Calculated properties

| crystal | symmetry | system | functional | remark | result |
|---|---|---|---|---|---|
| SiO<sub>2</sub> (amorphous, 4.1 surface OH per nm²) | - | Cl atom (in Cl3Si2; bonded to Si; one of 3 alike) of the adsorbed product of the step O-H* + (O)2Si(SiCl3)Cl* → (O)3Si(SiCl3)* + HCl (earlier: Si2Cl6 binds at O-H and loses Cl as HCl, then the grafted group loses Cl as HCl to another O-H; SiCl3 = trichlorosilyl), coverage = 0.69/nm2 | PBEsol ΔSCF on r2SCAN+rVV10 geometries | not checked against measurements; one small patch, and a learned potential made the glass; the surface is metastable, as it has a lower form; the product may have lower forms | Cl 2p3/2 binding energy minus that of Cl bonded to Si in gaseous Si<sub>2</sub>Cl<sub>6</sub> -0.60 eV |
| neutral Fe atom interacting with a neutral Ta atom in vacuum | - | for the lowest-energy unrestricted determinant found | scalar-relativistic CCSD(T) | unlike r2SCAN's | net number of unpaired spins at a separation of 0.4 Å 3 |
| anatase TiO<sub>2</sub> co-doped with 1 Mg substituting for Ti and 2 interstitial H per 16 formula units | - | most stable configuration found, cell and ions fully relaxed, P1 symmetry, ideal anatase axes (a ≤ b), single-domain response at fixed strain, T = 0 K | PBEsol | the same calculation in r2SCAN+rVV10 missed its lab check | dielectric constant along b between fields of ±1 MV/cm 62.2; P<sub>ind</sub> along b (E = 1 MV/cm, stiffer sense) 5.35 μC cm⁻²; volumetric capacitive energy density at 1 MV cm⁻¹ along b, for the field sign giving the smaller induced polarization 2.61 J/cm³; b-axis polarization induced by a 1 MV/cm field of the softer polarity 5.49 μC cm⁻²; stored energy density at 1 MV/cm along the b axis for the softer field polarity 2.69 J/cm³ |
| aqueous-phase complexation reaction Hf(C<sub>2</sub>H<sub>3</sub>O<sub>2</sub>)(OH)<sub>3</sub>(H<sub>2</sub>O)<sub>3</sub> + C<sub>2</sub>H<sub>4</sub>O<sub>2</sub> ⇌ Hf(C<sub>2</sub>H<sub>3</sub>O<sub>2</sub>)<sub>2</sub>(OH)<sub>2</sub>(H<sub>2</sub>O)<sub>2</sub> + 2 H<sub>2</sub>O | - | ligand, in any protonation state: acetate | PBE0-D3(BJ)/SMD//B3LYP-D4 with 12 explicit outer waters | not checked against measurements, and ωB97M-V/SMD's mean absolute error on binding constants is 1.8 log units | log_10 K (25 °C) 3.9 |
| amorphous In-Ga-Zn-O (In:Ga:Zn = 3:1:2) | - | hydroxyl's O at an O vacancy holding two H (charge +2) | r²SCAN | such values missed their lab check; a learned potential made the glass; some sites include a lasting rearrangement of the glass | average absolute ¹⁷O quadrupole coupling constant C_Q for 5 sites 5.01 MHz; lowest absolute value of C_Q(¹⁷O) across 5 sites 3.10 MHz; maximum magnitude of the ¹⁷O quadrupolar coupling constant C_Q over 5 sites 6.57 MHz; 1σ dispersion in the magnitude of C_Q (e²qQ/h) for ¹⁷O over 5 sites 1.36 MHz |
| gas-phase reaction Si(SiH3)(OMe)3 → Si(SiH3)(OMe)2 + OMe | - | - | r2SCAN-D4//PBE0-D3(BJ) | not checked against measurements | bond strength as the dissociation enthalpy at T = 298 K 456.4 kJ/mol |
| tailed-C7 adsorbed on Mo(110) | - | tailed-C7: a ring of six bare carbon atoms with a seventh on it | rev-vdW-DF2 | this method missed its lab check | formation energy relative to CH<sub>4</sub>(g) and H<sub>2</sub>(g) 8.64 eV |
| Os2Al3 | I4/mmm | antisite disorder, long-range order parameter 0.00, where 1 is ordered and 0 random, begun with parallel moments, atoms at rest, averaged over directions | r2SCAN + Kubo-Greenwood on PBEsol geometries | not checked against measurements; the lattice partly rebuilt itself on relaxing; a cell changed shape, which a film might not allow; this functional tends to overestimate metals' moments | residual resistivity ρ_↑ of the spin channel parallel to the initial magnetic moments 600 μΩ·cm; spin-down residual resistivity (spin antiparallel to the initial moments) 600 μΩ·cm |
| gas-phase dissociative electron attachment e⁻ + MgMe2 → MgMe⁻ + CH3 | - | - | PBE0-D3(BJ)//ωB97X-D3(BJ) | not checked against measurements | thermodynamic threshold energy at 0 K 1.75 eV |
| N on the O site of an amorphous Al<sub>2</sub>O<sub>3</sub> film stacked between Ru(0001) electrodes | - | interface #1, 8.4 Å from the electrode's outermost atomic layer, in amorphous Al<sub>2</sub>O<sub>3</sub>, CN = 3 (Al), 10.5×10¹³/cm² | HSE06 | one site in one model; includes a wider rearrangement of the stack; a lone defect's would differ; run without spin; not checked against measurements | E<sub>f</sub> at the electrode's E<sub>F</sub> (N<sub>2</sub> and O<sub>2</sub> molecule references) 3.44 eV |
| a 2-atom Au cluster on Ag(111) | - | unreacted with the surface | RPBE | the same calculation in r2SCAN+rVV10 missed its lab check | energy of the heaped or upright form less the flat-lying form 0.72 eV |
| Sr-site-substituted SrTiO<sub>3</sub> in the perovskite structure (1 Ba per 4 f.u.) | - | (001) film at +1% biaxial strain, space group Pmm2, pseudocubic axes a ≤ b | PBEsol on r2SCAN+rVV10 geometries | this method missed its lab check; for one orientation of the dopants | electronic contribution to the permittivity along a 5.90; high-frequency relative permittivity ε<sub>∞</sub> in the b direction 5.90; optical dielectric constant along the c axis 6.26 |
| hydroxylated monoclinic ZrO2(-111), with 4.5 bridging OH per nm² | - | butanethiol adsorbed, 1.33 nm² cell | transition-state theory on rev-vdW-DF2//r2SCAN+rVV10 | not checked against measurements; includes a rearrangement of the surface | Arrhenius activation energy of molecular desorption at 250 °C 0.92 eV; log10[k<sub>des</sub>,mol (s⁻¹)] at 150 °C 6.8; log10[k<sub>des</sub>,mol (s⁻¹)] at 250 °C 8.9; log10[k<sub>des</sub>,mol (s⁻¹)] at 350 °C 10.3; log10[k<sub>des</sub>,mol (s⁻¹)] at 450 °C 11.3 |
| RuF* dissociation to Ru* and F* on the Ru(0001) surface | - | - | rev-vdW-DF2 | this method puts whole depositions too far uphill | reaction energy E<sub>rxn</sub>, non-interacting separate adsorbates 0.70 eV |
| substitutional point defect F_N in an unsupported h-BN monolayer | - | - | HSE06 | depends on the cell's size; not checked against measurements | formation energy when neutral (from F2 gas and N2 gas) 2.18 eV |
| model 2 of an amorphous SiO<sub>2</sub> film on amorphous InGaZnO<sub>4</sub> | - | Zn atom (bonded to 4 O at 1.87 to 2.27 Å; 0.8 Å into the amorphous InGaZnO4 from the interface) in a stack | HSE06 ΔSCF | atoms' shifts narrowly missed their lab check; one small model of the interface | zinc 2p binding energy minus its average over the interior of the amorphous InGaZnO<sub>4</sub> layer 0.45 eV |
| Te replacing Cu at the Σ5 [001](210) symmetrical tilt boundary of fcc Cu | - | 1 Te/(0.14 nm² GB), tension ⊥ GB, T = 0 K, fixed lateral cell, 30-site bicrystal, min. width 3.6 Å, GB–GB distance 12 Å, ε vs. clean bicrystal length, tension > 0 | PBEsol | not fully relaxed | normal stress at 18% strain 7.3 GPa |
| InGaZnO<sub>4</sub> in the amorphous phase | - | O atom (bonded to 1 Ga and 2 Zn; 1.70 Å from the defect) at interstitial H (charge +1; as a hydroxyl; nearest metals Ga at 2.4 Å, Zn at 2.6 Å, Ga at 2.6 Å, Ga at 3.1 Å and Zn at 3.1 Å) | LAK on r2SCAN geometries | such values missed their lab check; a learned potential made the glass; the sign means little, as η is near 1 | C_Q(¹⁷O) 3.19 MHz |
| gaseous Co(acac)2 | - | name: bis(acetylacetonato)cobalt | PBE0-D3(BJ)//ωB97X-D3(BJ) | not checked against measurements; the double hybrid and the other functionals disagree; a ground state's spin is unsure | adiabatic electron affinity 0.11 eV; E(neutral) − E(anion) at the anion's equilibrium geometry 0.68 eV |
| gaseous FeBr2 | - | name: iron dibromide | ωB97X-D3(BJ) | - | harmonic wavenumber of normal mode 1 of 4 in order of increasing frequency 65 cm⁻¹; harmonic wavenumber of normal mode 2 of 4 in order of increasing frequency 65 cm⁻¹; harmonic wavenumber of normal mode 3 of 4 in order of increasing frequency 218 cm⁻¹; harmonic wavenumber of normal mode 4 of 4 in order of increasing frequency 409 cm⁻¹ |
| neutral Hf atom interacting with a neutral Pb atom in vacuum | - | lowest electronic state found, relative to the separated-atom limit | scalar-relativistic r2SCAN | not checked against measurements; lacks spin-orbit coupling, which matters here | potential energy of interaction with the atoms 1.2 Å apart 141.6 eV; potential energy of interaction with the atoms 1.3 Å apart 94.11 eV; potential energy of interaction with the atoms 1.4 Å apart 62.65 eV; potential energy of interaction with the atoms 1.5 Å apart 41.70 eV; potential energy of interaction with the atoms 1.6 Å apart 27.53 eV; potential energy of interaction with the atoms 1.8 Å apart 11.23 eV |
| regular Al-O bond near the interface of Al2O3 on As-terminated In0.5Ga0.5As(001) | - | 1.0 Å into the amorphous Al2O3 from interface 1, the upper As-terminated (001) face of In0.5Ga0.5As against Al2O3, total charge 0, reaction: Al-O + HF → Al-F + H-O | r2SCAN+rVV10 + transition-state theory with a kT/h prefactor | one path at one site in one model; the bonds that change differ from those named; not checked against measurements | log10 of the ZPE-corrected forward rate constant in s⁻¹ at 125 °C 0.0; log10 of the ZPE-corrected forward rate constant in s⁻¹ at 400 °C 5.5; log10(k<sub>rev</sub>/s⁻¹) with zero-point energy correction at 125 °C 3.8; log10(k<sub>rev</sub>/s⁻¹) with zero-point energy correction at 400 °C 7.7 |
| NTi | Fm-3m | suspended (100)-oriented film, 1.06 nm in thickness,, 5-layer slab | r²SCAN | this method missed its lab check on elements' work functions | Φ 2.76 eV |
| V_O+H complex in a-InGaO with In:Ga = 1:1 | - | site-averaged | DD-PBE0 | a learned potential made the glass; not checked against measurements; in r2SCAN it would probably ionise first at some sites | ΔE‡ of the lowest-barrier hop from H on metal to hydroxyl, defect charge +1 1.22 eV; E<sub>a</sub>,min of a single metal-to-metal H hop, q = +1 1.59 eV |
| HfH<sub>2</sub>Cl + Cl⁻ channel of DEA to gaseous HfH<sub>2</sub>Cl<sub>2</sub> | - | - | r2SCAN-D4//ωB97X-D3(BJ) | not checked against measurements | thermodynamic threshold energy at 0 K 1.97 eV |
| third transition state in the aqueous cleavage of the Si-N bond of Si(NH2)3-NHSiH3 (a cluster model of silicon nitride) by water | - | 3 further explicit waters, in pure water, associative path; at this point: H transfer | ωB97M-V/SMD//B3LYP-D4 | - | Si-N Wiberg bond order (bond to the leaving group) 0.37; IAO charge on the central Si atom 1.71 e; IAO charge q(N) of the leaving atom -0.94 e |
| otherwise H-passivated Ge(001)-2×1 surface | - | reaction SiH2Cl2(g) → SiH2Cl* + Cl* (dissociative adsorption) at the two atoms of one dimer (bare Ge and bare Ge), 2.56 nm² supercell | r2SCAN+rVV10 | not checked against measurements | energy of adsorption before reaction, with negative values for bound states -0.41 eV; energy of the product relative to the separated reactants -1.60 eV |
| Mg/Ta co-substituted anatase TiO<sub>2</sub> with 4 Mg and 8 Ta on the Ti sublattice per 12 f.u. | - | space group P-1, lowest-energy configuration sampled, fully relaxed at zero pressure, a ≤ b in the parent anatase frame, single domain, strain held fixed, 0 K | PBEsol | the same calculation in r2SCAN+rVV10 missed its lab check | ⟨ε<sub>s</sub>⟩ 19.7; ε<sub>a</sub>(0) 21.6; static κ along the b axis 24.5; total (ionic + electronic) dielectric constant in the c direction 13.1 |
| amorphous In-Ga-Zn-O (In:Ga:Zn = 1:3:2) | - | O atom (bonded to 2 In and 1 Ga; 3.11 Å from the defect) at interstitial H (charge +1; as a hydroxyl; nearest metals Ga at 2.3 Å, Zn at 2.7 Å, In at 2.7 Å, Ga at 2.9 Å and In at 2.9 Å) | r²SCAN | such values missed their lab check; a learned potential made the glass | C_Q(¹⁷O) 5.76 MHz; quadrupole asymmetry parameter η 0.22 |
| amorphous In-Ga-Zn-O (In:Ga:Zn = 10:1:1) | - | O atom (neighbours Ga at 1.91 Å (which has 3 O), Zn at 2.00 Å (5 O), In at 2.17 Å (5 O), In at 2.33 Å (5 O); 3.26 Å from the defect) at an O vacancy (charge +1; the missing O was bonded to 2 In and 1 Ga; nearest metals Ga at 2.0 Å, In at 2.3 Å, In at 2.7 Å, Zn at 3.6 Å and Ga at 3.8 Å) | HSE06 on r2SCAN geometries | not checked against measurements; a learned potential made the glass; this form is never the stable one in HSE06 | ¹⁷O a<sub>iso</sub> -48.7 MHz; smallest-magnitude principal value of the ¹⁷O hyperfine tensor -42.7 MHz; intermediate-magnitude ¹⁷O A-tensor principal component -43.0 MHz; ¹⁷O HFC tensor principal value of greatest magnitude -60.2 MHz |
| gas-phase MoOF<sub>4</sub> + Si<sub>2</sub>H<sub>6</sub> ligand-exchange product complex before dissociation into MoH(O)F<sub>3</sub> and SiH<sub>3</sub>SiH<sub>2</sub>F | - | singlet state | PW6B95-D3(BJ)//ωB97X-D3(BJ) | not checked against measurements | ΔH(298 K) relative to separated reactants -38.7 kJ/mol |
| initially bare Si0.5Ge0.5(100), with buckled dimers (p(2×2)), after adsorbing 3.3 HCl per nm² | - | removal of one surface atom as GeH(g), 1.23 nm² supercell | r2SCAN+rVV10 | not checked against measurements; an upper bound; one random arrangement of the alloy | minimum removal energy over the sites sampled, any ligands coming from the surface 5.86 eV |